r2SCAN+U gives triclinic Bi4CuCoO8 (No. 2) a density of 8.87 g/cm³ and an energy above competing phases of 62 meV/atom.

r2SCAN gives cubic Ho3Os4Ge13 (No. 223) a density of 9.98 g/cm³, an energy above competing phases of 30 meV/atom and a states at Fermi level of 0.33 per eV per atom.